First-principles data

Ti3Co3Ge2Si in P-62m was studied in MACE-MPA-0 (machine-learned potential), where its formation energy equals -0.68 eV/atom.
Pt3PdSi4 in P21/m was studied in PBEsol, where its formation energy equals -0.72 eV/atom.